amorphous 35.1Ta₂O₅-25.7ZnO-23TiO₂-16.2GeO₂ (mol%) | r2SCAN (remark: a learned potential made the glass) | low-frequency dielectric constant 18.0
a-Al₀.₅₄Sr₀.₄₆O₀.₇₅₉N₀.₃₄₁ | r2SCAN (remark: a learned potential made the glass) | low-frequency dielectric constant 11.6
amorphous 81SiO₂-19SrO (mol%) | r2SCAN (remark: a learned potential made the glass) | low-frequency dielectric constant 6.03
amorphous 39.5In₂O₃-45ZnO-15.5Al₂O₃ (mol%) | r2SCAN (remark: a learned potential made the glass) | low-frequency dielectric constant 13.6
amorphous 39.8Al₂O₃-42.1GeO₂-10.5Na₂O-7.5TiO₂ (mol%) | r2SCAN (remark: a learned potential made the glass) | low-frequency dielectric constant 8.53
a-Si₂₇Te₃₇Se₃₆ | r2SCAN (remark: a learned potential made the glass) | low-frequency dielectric constant 9.21
a-Hf₀.₅₁Al₀.₂₃Sc₀.₁₈Zr₀.₀₈O₀.₈₄₂N₀.₆₃₅ | r2SCAN (remark: a learned potential made the glass) | low-frequency dielectric constant 21.8
amorphous 67.4SnO₂-12.8Ga₂O₃-16.3HfO₂-3.5In₂O₃ (mol%) | r2SCAN (remark: a learned potential made the glass) | low-frequency dielectric constant 16.0
a-Si₀.₆₁La₀.₂₃B₀.₁₁Al₀.₀₅O₀.₈₈₄N₀.₆₁₄ | r2SCAN (remark: a learned potential made the glass) | low-frequency dielectric constant 11.3
amorphous 68.7SiO₂-28.7GeO₂-2.6La₂O₃ (mol%) | r2SCAN (remark: a learned potential made the glass) | low-frequency dielectric constant 4.84
amorphous 85.7SiO₂-14.3Y₂O₃ (mol%) | r2SCAN (remark: a learned potential made the glass) | low-frequency dielectric constant 7.00
amorphous Sn67Zn26W7 oxide | r2SCAN (remark: a learned potential made the glass) | low-frequency dielectric constant 13.6
amorphous 50SrO-50ZrO₂ (mol%) | r2SCAN (remark: a learned potential made the glass) | low-frequency dielectric constant 16.0
amorphous 28.2In₂O₃-37.2SnO₂-28.2HfO₂-6.4ZnO (mol%) | r2SCAN (remark: a learned potential made the glass) | low-frequency dielectric constant 15.9
amorphous Si58H42 at 2.048 g/cm³ | r2SCAN (remark: a learned potential made the glass) | low-frequency dielectric constant 11.9
amorphous 85.7SiO₂-5.7P₂O₅-5.1B₂O₃-3.4Y₂O₃ (mol%) | r2SCAN (remark: a learned potential made the glass) | low-frequency dielectric constant 4.46
amorphous 60HfO₂-34.7ZrO₂-5.3Al₂O₃ (mol%) | r2SCAN (remark: a learned potential made the glass) | low-frequency dielectric constant 19.5
a-Al₀.₄₄Hf₀.₂₄Sc₀.₂₁Y₀.₁₁O₀.₉₈₆N₀.₄₂₃ | r2SCAN (remark: a learned potential made the glass) | low-frequency dielectric constant 15.2
amorphous 91HfO₂-9MgO (mol%) | r2SCAN (remark: a learned potential made the glass) | low-frequency dielectric constant 18.9
amorphous 88.3SiO₂-11.7K₂O (mol%) | r2SCAN (remark: a learned potential made the glass) | low-frequency dielectric constant 5.39
a-Si₀.₇₃Al₀.₂₇O₀.₃₆₉N₀.₉₉₇ | r2SCAN (remark: a learned potential made the glass) | low-frequency dielectric constant 8.77
amorphous 57.3SiO₂-17Al₂O₃-25.7MgO (mol%) | r2SCAN (remark: a learned potential made the glass) | low-frequency dielectric constant 5.91
amorphous 41.8In₂O₃·58.2ZnO | r2SCAN (remark: a learned potential made the glass) | low-frequency dielectric constant 14.7
amorphous 27.4In₂O₃-39.5SnO₂-33.1MgO (mol%) | r2SCAN (remark: a learned potential made the glass) | low-frequency dielectric constant 14.6
amorphous 79ZnO·21SnO₂ | r2SCAN (remark: a learned potential made the glass) | low-frequency dielectric constant 14.1
amorphous Ta oxide | r2SCAN (remark: a learned potential made the glass) | low-frequency dielectric constant 22.4
a-Ge₃₂Te₃₆Se₃₂ | r2SCAN (remark: a learned potential made the glass) | low-frequency dielectric constant 16.8
amorphous 24.2La₂O₃-41HfO₂-34.8ZrO₂ (mol%) | r2SCAN (remark: a learned potential made the glass) | low-frequency dielectric constant 23.4
amorphous Zr55Ti25Hf20 oxide | r2SCAN (remark: a learned potential made the glass) | low-frequency dielectric constant 24.0
amorphous Hf80Y12Sr8 oxynitride with 6% N | r2SCAN (remark: a learned potential made the glass) | low-frequency dielectric constant 18.7
amorphous La55Al31Hf14 oxynitride with 32% N | r2SCAN (remark: a learned potential made the glass) | low-frequency dielectric constant 22.1
amorphous Zr57La35Hf8 oxide | r2SCAN (remark: a learned potential made the glass) | low-frequency dielectric constant 23.0